Relaxed structures from a DFT study of interstitial Ni at the Ga core of the perfect 60° dislocation in GaAs (F-43m)

They can include metastable forms and reference structures, such as a clean host or a free molecule. Learned potentials proposed many of the starting structures, and made any amorphous part.

The defect in the dipole's cell (As288Ga288Ni, charge +1), relaxed in r2SCAN:
577
Lattice="18.9511 -19.7375 -0.8986 22.6495 19.7375 0.508 0 0 16.0337" pbc="T T T"
As 24.816 -0.43 -0.226
As 23.008 -3.707 0.009
Ga 18.333 -2.879 -0.006
Ga 25.312 -2.865 0.016
Ga 23.181 -6.171 0.14
As 16.095 -3.753 0.082
As 20.648 -16.859 0.211
Ga 23.028 -16.024 0.206
As 23.192 -13.557 0.236
As 25.61 -10.271 0.229
Ga 20.93 -9.453 0.221
As 20.874 -6.991 0.161
As 27.949 -6.914 0.209
Ga 16.268 -6.194 0.221
Ga 30.261 -5.991 0.205
As 30.293 -3.28 0.197
Ga 16.125 -16.037 0.268
As 16.278 -13.583 0.328
Ga 25.557 -12.763 0.25
Ga 18.582 -12.741 0.266
As 18.626 -10.285 0.267
Ga 27.958 -9.437 0.266
Ga 14.071 -9.482 0.386
As 14.012 -7.06 0.389
Ga 11.644 -3.017 0.412
As 11.136 -0.643 0.381
As 11.787 -10.291 0.514
Ga 32.936 -2.719 0.467
Ga 9.476 -6.37 0.621
As 7.164 -7.051 0.727
As 9.471 -3.988 0.747
As 40.431 -0.435 0.665
As 33.516 -0.318 0.748
Ga 35.922 0.441 0.694
As 36.464 2.865 0.839
Ga 5.173 -2.855 0.878
Ga 1.201 0.442 1.048
Ga 32.139 3.966 1.011
Ga 34.446 7.041 0.963
As 5.71 -0.439 1.074
Ga 8.134 0.334 1.069
As 8.823 2.746 1.138
As 29.903 3.108 1.149
As 32.133 6.354 1.065
As 11.316 6.004 1.249
Ga 27.564 7.074 1.244
Ga 29.816 10.279 1.166
Ga 11.357 3.452 1.265
Ga 13.653 6.919 1.323
As 13.669 9.443 1.253
As 27.524 9.494 1.26
Ga 16.015 10.268 1.344
Ga 25.334 13.589 1.341
Ni 31.794 -4.631 1.361
Ga 25.443 3.746 1.418
As 18.405 6.151 1.409
As 25.313 6.19 1.357
Ga 20.711 6.981 1.405
As 20.671 9.443 1.377
Ga 22.975 10.282 1.353
As 23.03 12.739 1.382
As 16.072 12.754 1.351
Ga 18.431 13.55 1.395
As 18.63 16.015 1.446
As 25.507 16.041 1.422
As 14.443 -0.541 1.544
As 16.251 2.835 1.463
As 23.208 2.861 1.509
Ga 18.554 3.685 1.494
Ga 21.003 16.865 1.466
Ga 16.673 0.387 1.668
Ga 23.616 0.422 1.737
As 21.359 -0.439 1.751
As 28.24 -0.327 1.794
As 19.514 -3.716 2.021
Ga 21.79 -2.88 1.984
As 26.579 -3.649 2.073
Ga 14.93 -2.926 2.068
Ga 28.904 -2.736 2.134
Ga 30.261 0.895 2.065
Ga 19.539 -16.022 2.222
Ga 22.043 -12.733 2.24
As 22.096 -10.267 2.228
Ga 24.426 -9.451 2.223
As 17.421 -7.014 2.226
As 24.39 -6.974 2.161
Ga 19.699 -6.171 2.157
Ga 26.715 -6.126 2.195
As 17.203 -16.883 2.26
As 19.713 -13.563 2.263
Ga 15.182 -12.732 2.346
As 29.124 -10.307 2.291
Ga 17.485 -9.461 2.276
As 31.489 -6.872 2.346
As 15.201 -10.297 2.376
Ga 12.872 -6.265 2.41
As 12.746 -3.852 2.397
Ga 10.642 -9.523 2.54
Ga 33.88 -6.151 2.462
As 34.008 -3.672 2.547
As 10.615 -7.124 2.599
Ga 36.475 -2.869 2.557
As 36.975 -0.433 2.689
Ga 39.357 0.421 2.679
Ga 6.077 -6.207 2.755
Ga 8.463 -3.093 2.792
Ga 32.563 0.72 2.792
As 6.162 -3.777 2.857
Ga 35.462 3.784 2.862
As 35.541 6.207 2.946
As 2.273 -0.414 3.047
As 33.17 3.077 2.983
As 9.05 -0.726 3.094
Ga 4.651 0.438 3.076
As 5.207 2.866 3.107
Ga 7.655 3.624 3.137
Ga 30.998 7.114 3.091
As 30.967 9.515 3.148
Ga 28.762 3.903 3.171
As 7.763 6.117 3.161
As 28.719 6.311 3.231
Ga 10.143 6.895 3.233
Ga 12.507 10.298 3.236
As 12.667 2.707 3.308
As 24.114 9.457 3.35
Ga 26.396 10.305 3.28
As 26.428 12.741 3.329
Ga 13.145 0.238 3.426
As 26.59 2.93 3.436
Ga 14.987 3.637 3.423
As 14.879 6.123 3.354
As 21.882 6.16 3.415
Ga 17.207 6.965 3.399
Ga 24.161 7.008 3.365
As 17.182 9.442 3.363
Ga 19.511 10.263 3.381
As 19.575 12.729 3.401
Ga 21.903 13.565 3.395
Ga 24.436 16.891 3.441
As 19.764 2.857 3.524
Ga 22.039 3.704 3.498
As 22.101 16.024 3.462
As 17.895 -0.445 3.719
Ga 20.157 0.411 3.715
Ga 27.024 0.52 3.744
As 24.812 -0.427 3.789
As 23.003 -3.706 4.023
Ga 18.333 -2.879 4.003
Ga 25.305 -2.865 4.032
Ga 23.18 -6.17 4.149
As 16.095 -3.753 4.091
As 20.648 -16.859 4.219
Ga 23.028 -16.024 4.215
As 23.193 -13.557 4.244
As 25.611 -10.272 4.237
Ga 20.93 -9.453 4.23
As 20.874 -6.991 4.169
As 27.958 -6.914 4.219
Ga 16.268 -6.194 4.23
As 30.332 -3.43 4.185
Ga 16.124 -16.037 4.277
As 16.278 -13.583 4.337
Ga 25.557 -12.763 4.259
Ga 18.582 -12.742 4.274
As 18.626 -10.285 4.275
Ga 27.957 -9.433 4.279
Ga 30.3 -5.983 4.303
Ga 14.071 -9.482 4.394
As 14.012 -7.06 4.397
Ga 11.645 -3.016 4.421
As 11.137 -0.642 4.394
As 11.787 -10.291 4.522
Ga 32.868 -2.739 4.522
Ga 9.477 -6.369 4.63
As 7.164 -7.05 4.735
As 40.431 -0.435 4.675
Ga 35.913 0.442 4.704
As 9.472 -3.987 4.755
As 33.502 -0.319 4.753
As 36.462 2.865 4.848
Ga 5.174 -2.855 4.886
Ga 32.139 3.966 5.018
Ga 34.446 7.04 4.971
As 5.711 -0.439 5.082
Ga 8.136 0.333 5.075
Ga 1.201 0.443 5.057
As 8.823 2.745 5.146
As 32.133 6.355 5.072
As 29.902 3.108 5.157
Ga 29.817 10.28 5.174
Ga 11.356 3.452 5.273
As 11.316 6.004 5.258
Ga 13.651 6.924 5.334
Ga 27.564 7.075 5.253
As 13.662 9.449 5.281
As 27.524 9.495 5.269
Ga 25.335 13.589 5.349
Ga 25.441 3.752 5.433
As 18.406 6.151 5.417
As 25.312 6.195 5.368
Ga 20.711 6.981 5.414
As 20.672 9.443 5.386
Ga 16.009 10.267 5.363
Ga 22.975 10.282 5.361
As 23.031 12.739 5.39
As 16.077 12.751 5.38
Ga 18.431 13.553 5.411
As 25.508 16.041 5.43
As 16.251 2.835 5.471
As 23.207 2.863 5.519
Ga 18.554 3.685 5.502
As 18.624 16.019 5.469
Ga 20.999 16.865 5.475
As 14.444 -0.541 5.552
Ga 16.674 0.387 5.676
Ga 23.613 0.424 5.748
As 21.357 -0.439 5.762
As 28.266 -0.353 5.787
As 19.512 -3.716 6.031
Ga 21.787 -2.88 5.996
As 26.599 -3.653 6.073
Ga 14.93 -2.926 6.076
Ga 28.948 -2.769 6.127
Ga 30.265 0.902 6.082
Ga 19.538 -16.023 6.23
Ga 22.042 -12.733 6.249
As 22.095 -10.267 6.236
Ga 24.426 -9.452 6.231
As 17.42 -7.013 6.235
As 24.387 -6.975 6.169
Ga 19.699 -6.171 6.165
Ga 26.713 -6.133 6.197
As 17.201 -16.884 6.269
As 19.712 -13.564 6.272
As 29.12 -10.316 6.301
Ga 17.485 -9.461 6.284
As 31.479 -6.884 6.328
Ga 15.183 -12.731 6.355
As 15.201 -10.296 6.384
Ga 12.872 -6.266 6.419
As 12.747 -3.853 6.405
Ga 10.641 -9.523 6.549
Ga 33.857 -6.123 6.47
As 34.016 -3.638 6.526
As 10.615 -7.125 6.607
Ga 36.451 -2.862 6.579
As 36.971 -0.432 6.698
Ga 39.353 0.42 6.686
Ga 6.077 -6.208 6.763
Ga 8.463 -3.093 6.8
Ga 32.568 0.729 6.799
As 6.162 -3.777 6.865
Ga 35.463 3.787 6.871
As 33.171 3.084 6.993
As 35.541 6.209 6.954
As 9.046 -0.726 7.103
As 2.274 -0.414 7.055
Ga 4.652 0.438 7.084
As 5.207 2.865 7.115
Ga 7.654 3.622 7.145
Ga 30.998 7.114 7.099
Ga 28.762 3.903 7.179
As 7.761 6.114 7.169
As 28.719 6.31 7.24
Ga 10.14 6.892 7.241
As 30.967 9.515 7.156
As 12.667 2.707 7.316
Ga 12.488 10.322 7.264
Ga 26.396 10.305 7.289
As 26.429 12.741 7.338
Ga 13.146 0.238 7.434
As 26.596 2.916 7.438
Ga 14.987 3.636 7.431
As 14.88 6.122 7.362
As 21.882 6.16 7.424
Ga 17.208 6.962 7.409
Ga 24.16 7.01 7.376
As 17.185 9.438 7.374
As 24.114 9.459 7.359
Ga 19.513 10.261 7.391
As 19.58 12.727 7.41
Ga 21.906 13.564 7.404
Ga 24.437 16.891 7.448
As 19.763 2.858 7.533
Ga 22.037 3.704 7.507
As 22.103 16.023 7.469
As 17.894 -0.445 7.728
Ga 20.155 0.411 7.725
Ga 27.041 0.499 7.741
As 24.819 -0.431 7.793
As 23.01 -3.707 8.028
Ga 18.331 -2.879 8.011
Ga 25.318 -2.868 8.032
As 16.093 -3.753 8.1
As 20.647 -16.86 8.227
Ga 23.027 -16.024 8.223
As 25.608 -10.273 8.246
Ga 20.93 -9.453 8.238
As 20.873 -6.991 8.178
As 27.958 -6.918 8.223
Ga 16.268 -6.194 8.238
Ga 23.179 -6.171 8.156
As 30.336 -3.434 8.207
Ga 16.123 -16.037 8.285
As 16.278 -13.582 8.345
As 23.191 -13.557 8.252
Ga 25.556 -12.764 8.267
Ga 18.582 -12.742 8.283
As 18.625 -10.285 8.284
Ga 27.954 -9.437 8.286
Ga 30.301 -5.99 8.293
Ga 14.071 -9.482 8.403
As 14.012 -7.06 8.406
Ga 11.644 -3.017 8.429
As 11.137 -0.643 8.397
As 11.787 -10.291 8.53
Ga 32.876 -2.74 8.518
Ga 9.477 -6.37 8.638
As 7.164 -7.051 8.744
As 40.43 -0.436 8.681
Ga 35.912 0.443 8.713
As 9.471 -3.988 8.764
As 33.502 -0.319 8.759
Ga 5.175 -2.855 8.894
As 36.461 2.866 8.857
Ga 32.138 3.969 9.028
Ga 34.446 7.041 8.979
As 5.711 -0.439 9.09
Ga 8.134 0.333 9.085
Ga 1.2 0.442 9.065
As 32.132 6.357 9.081
As 8.823 2.745 9.155
As 29.902 3.109 9.167
Ga 29.817 10.279 9.183
Ga 11.356 3.452 9.281
As 11.316 6.003 9.265
Ga 13.652 6.921 9.341
Ga 27.564 7.074 9.262
As 13.661 9.442 9.286
As 27.525 9.494 9.277
Ga 25.446 3.744 9.436
As 18.406 6.15 9.427
As 25.314 6.189 9.374
Ga 20.711 6.981 9.423
As 20.673 9.442 9.395
Ga 16.005 10.269 9.366
Ga 22.976 10.282 9.37
As 23.033 12.738 9.4
As 16.07 12.757 9.376
Ga 18.429 13.555 9.414
Ga 25.336 13.589 9.358
As 25.51 16.041 9.437
As 16.251 2.833 9.479
As 23.21 2.86 9.526
Ga 18.554 3.684 9.512
As 18.628 16.02 9.472
Ga 21.001 16.864 9.482
As 14.442 -0.542 9.561
Ga 16.672 0.386 9.685
As 21.36 -0.44 9.768
As 28.27 -0.357 9.798
Ga 23.618 0.421 9.753
As 19.513 -3.716 10.037
Ga 21.79 -2.881 10
As 26.6 -3.656 10.08
Ga 14.928 -2.926 10.085
Ga 28.947 -2.771 10.136
Ga 30.267 0.902 10.09
Ga 19.538 -16.023 10.239
As 22.094 -10.268 10.245
Ga 24.424 -9.453 10.239
As 17.42 -7.013 10.243
As 24.387 -6.976 10.176
Ga 19.698 -6.171 10.174
Ga 26.713 -6.136 10.201
As 17.202 -16.884 10.277
As 19.712 -13.564 10.28
Ga 22.042 -12.734 10.257
As 29.12 -10.318 10.307
Ga 17.486 -9.461 10.292
As 31.482 -6.892 10.315
Ga 15.183 -12.731 10.363
As 15.201 -10.296 10.393
Ga 12.872 -6.265 10.428
As 12.745 -3.853 10.414
Ga 33.859 -6.126 10.475
As 34.022 -3.641 10.52
Ga 10.641 -9.523 10.557
As 10.615 -7.125 10.616
Ga 36.458 -2.865 10.582
As 36.973 -0.433 10.704
Ga 39.355 0.42 10.694
Ga 6.078 -6.208 10.772
Ga 8.463 -3.093 10.809
Ga 32.571 0.73 10.806
As 6.162 -3.777 10.874
Ga 35.463 3.788 10.88
As 33.172 3.085 11.001
As 35.541 6.21 10.963
As 9.05 -0.726 11.111
As 2.275 -0.414 11.063
Ga 4.652 0.438 11.092
As 5.206 2.865 11.124
Ga 30.998 7.113 11.11
Ga 7.654 3.622 11.153
Ga 28.763 3.901 11.19
As 7.761 6.113 11.177
As 28.719 6.309 11.249
Ga 10.14 6.89 11.249
As 30.967 9.514 11.166
As 12.666 2.706 11.324
Ga 12.49 10.315 11.267
Ga 26.397 10.305 11.297
As 26.43 12.741 11.347
Ga 13.144 0.237 11.444
As 26.597 2.914 11.446
Ga 14.987 3.634 11.439
As 14.88 6.119 11.368
As 21.883 6.158 11.432
Ga 17.207 6.965 11.416
Ga 24.162 7.007 11.382
As 17.182 9.442 11.379
As 24.115 9.456 11.367
Ga 19.511 10.262 11.397
As 19.576 12.728 11.416
Ga 21.904 13.564 11.412
As 19.765 2.856 11.54
Ga 22.039 3.702 11.514
As 22.108 16.022 11.474
Ga 24.44 16.89 11.455
As 17.895 -0.445 11.736
Ga 20.157 0.41 11.731
As 24.819 -0.432 11.799
Ga 27.042 0.499 11.751
As 23.007 -3.708 12.034
Ga 18.333 -2.879 12.019
Ga 25.312 -2.869 12.035
As 16.095 -3.754 12.108
As 20.647 -16.859 12.235
Ga 23.027 -16.025 12.231
Ga 20.929 -9.453 12.246
As 20.873 -6.992 12.186
As 27.956 -6.92 12.227
Ga 16.268 -6.194 12.247
Ga 23.18 -6.172 12.164
As 30.35 -3.446 12.201
Ga 16.124 -16.037 12.293
As 23.191 -13.558 12.261
Ga 25.555 -12.765 12.275
Ga 18.582 -12.742 12.291
As 18.625 -10.285 12.292
As 25.607 -10.274 12.254
Ga 27.953 -9.44 12.291
Ga 30.301 -6.003 12.28
As 16.278 -13.582 12.354
Ga 14.071 -9.483 12.412
As 14.012 -7.06 12.415
Ga 11.644 -3.016 12.439
As 11.137 -0.642 12.412
As 11.787 -10.292 12.539
Ga 32.894 -2.736 12.515
Ga 9.477 -6.369 12.647
As 40.433 -0.436 12.688
Ga 35.917 0.444 12.719
As 7.164 -7.051 12.753
As 9.471 -3.987 12.773
As 33.507 -0.316 12.765
Ga 5.174 -2.855 12.903
As 36.462 2.867 12.865
Ga 32.139 3.963 13.039
Ga 34.445 7.04 12.989
As 5.711 -0.439 13.099
Ga 8.136 0.332 13.092
Ga 1.202 0.442 13.072
As 32.132 6.352 13.091
As 8.822 2.744 13.163
As 29.903 3.101 13.176
Ga 29.817 10.279 13.192
Ga 11.356 3.451 13.29
As 11.316 6.002 13.274
Ga 13.653 6.918 13.347
Ga 27.564 7.074 13.27
As 13.663 9.436 13.289
As 27.524 9.494 13.286
Ga 25.445 3.745 13.443
As 18.406 6.15 13.433
As 25.313 6.189 13.382
Ga 20.712 6.98 13.43
As 20.673 9.442 13.401
Ga 16.005 10.272 13.373
Ga 22.976 10.281 13.377
As 23.032 12.738 13.406
As 16.063 12.761 13.389
Ga 18.425 13.553 13.422
Ga 25.335 13.589 13.366
As 25.508 16.041 13.446
As 16.251 2.834 13.487
As 23.209 2.86 13.534
Ga 18.554 3.684 13.518
As 18.642 16.017 13.472
Ga 21.009 16.863 13.486
As 14.444 -0.542 13.569
Ga 16.674 0.386 13.693
As 21.359 -0.44 13.776
As 28.267 -0.362 13.805
Ga 23.616 0.42 13.76
As 19.514 -3.716 14.046
Ga 21.79 -2.881 14.009
As 26.587 -3.659 14.084
Ga 14.93 -2.926 14.093
Ga 28.933 -2.791 14.102
Ga 30.268 0.89 14.098
Ga 19.539 -16.022 14.247
Ga 24.425 -9.453 14.248
As 24.387 -6.977 14.185
Ga 19.699 -6.171 14.182
Ga 26.712 -6.136 14.205
As 17.203 -16.883 14.285
As 19.712 -13.564 14.288
Ga 22.042 -12.734 14.266
As 22.094 -10.268 14.253
As 29.118 -10.319 14.314
Ga 17.485 -9.461 14.301
As 17.42 -7.014 14.252
As 31.473 -6.902 14.305
Ga 15.183 -12.732 14.372
As 15.201 -10.297 14.401
Ga 12.872 -6.266 14.436
As 12.747 -3.853 14.422
Ga 33.845 -6.114 14.49
As 34.052 -3.63 14.51
Ga 10.641 -9.523 14.566
As 10.615 -7.125 14.624
Ga 36.476 -2.861 14.574
As 36.98 -0.431 14.711
Ga 39.359 0.421 14.701
Ga 6.076 -6.208 14.78
Ga 8.461 -3.093 14.818
Ga 32.571 0.718 14.817
As 6.16 -3.777 14.883
Ga 35.462 3.786 14.889
As 33.173 3.076 15.012
As 35.541 6.208 14.972
As 9.045 -0.726 15.121
As 2.274 -0.414 15.072
Ga 4.651 0.438 15.101
As 5.206 2.865 15.132
Ga 30.998 7.113 15.117
Ga 7.654 3.622 15.162
Ga 28.763 3.902 15.196
As 7.76 6.113 15.186
As 30.966 9.514 15.174
As 12.667 2.707 15.333
As 28.719 6.309 15.256
Ga 10.139 6.889 15.257
Ga 12.487 10.311 15.262
Ga 26.396 10.305 15.305
Ga 14.988 3.635 15.448
As 14.88 6.12 15.377
As 21.882 6.159 15.44
Ga 17.208 6.963 15.423
Ga 24.161 7.008 15.39
As 17.186 9.44 15.383
As 24.114 9.457 15.375
Ga 19.513 10.261 15.404
As 19.578 12.727 15.421
As 26.428 12.741 15.355
Ga 21.905 13.564 15.419
Ga 13.146 0.238 15.451
As 19.764 2.857 15.549
As 26.595 2.918 15.453
Ga 22.039 3.703 15.522
As 22.104 16.023 15.485
Ga 24.438 16.89 15.465
As 17.895 -0.445 15.745
Ga 20.157 0.41 15.74
Ga 27.037 0.503 15.756
